Simulation summary

Within r2SCAN, Ti₆WRh₅ [Cmmm, #65] is found to have a single-crystal elastic constant C11 of 283 GPa, a single-crystal elastic constant C12 of 149 GPa, a single-crystal elastic constant C13 of 184 GPa, a single-crystal elastic constant C22 of 285 GPa, a single-crystal elastic constant C23 of 182 GPa and a single-crystal elastic constant C33 of 256 GPa.
Sc4BiP3 [P63/mmc] was studied in r2SCAN, where its shear modulus G equals 51.9 GPa, its elastic modulus (E) equals 131 GPa, its Poisson's ratio equals 0.26, its mass per unit volume equals 4.86 g/cm^3, its bulk modulus of elasticity equals 91.3 GPa and its A_U equals 0.36.
Within r2SCAN+rVV10 shifted to the HSE06 gap, TlAlOS [Pca2₁, #29] is found to have an index of refraction along a at a wavelength of 589 nm of 2.68, a refractive index along the b axis at 589 nm of 2.64 and a refractive index along the c axis at 589 nm of 2.78.
Sc6C2O [Pnnm] was studied in r2SCAN, where its saturation magnetization equals 0.17 T and its P(E_F) equals 36 %.
AgTeSe₃ [C2/m, #12] was studied in r2SCAN+rVV10, where its bulk resistivity times mean free path along the axis where the product is largest equals 820 ×10⁻¹⁶ Ω m².
BaCr2(SeO3)4 [P-1] was studied in r2SCAN+U, where its net magnetic moment μ equals 0.00 Bohr magnetons per atom.
Within r2SCAN+rVV10, Sr₄SiP₄ [P4₂/nmc, #137] is found to have an energy above hull (E_hull) of 34 meV per atom, a cohesive energy (E_coh) of 4.17 eV/atom and a mass per unit volume of 3.49 g/cm^3.
C₇H₅CuN₃O₂ [Pnma, #62] was studied in r2SCAN+rVV10, where its energy above hull (E_hull) equals 318 meV per atom, its cohesive energy (E_coh) equals 5.09 eV/atom and its mass per unit volume equals 2.03 g/cm^3.
Within r2SCAN+rVV10, C₁₃H₁₂F₃N₅ [P1̄, #2] is found to have a hole mass along an axis tilted 18° from [11̄1̄] of 0.81 m₀ and a m_h* (20° from b*) of 4.3 m₀.
Within r2SCAN+rVV10, BaCa2S3 [P-3m1] is found to have a ratio of bulk modulus to shear modulus of 1.58, a longitudinal speed of sound of 5.55 km/s, a shear-wave speed c_s of 3.25 km/s, a v_m of 3.60 km/s, a Θ_D of 363 K and a κ_min of 0.77 W m⁻¹ K⁻¹.
Within r2SCAN, Al₅Si [P6̄2m, #189] is found to have an avg. Bader charge (Al) of 0.30 e and an avg. Bader charge (Si) of -1.51 e.
Within r2SCAN, SrPtAl₆ [P4/mmm, #123] (remark: metallic, and in good metals electrons carry most of the heat) is found to have a ratio of bulk modulus to shear modulus of 1.72, a longitudinal speed of sound of 5.65 km/s, a shear-wave speed c_s of 3.24 km/s, a v_m of 3.59 km/s, a Θ_D of 394 K and a κ_min of 0.92 W m⁻¹ K⁻¹.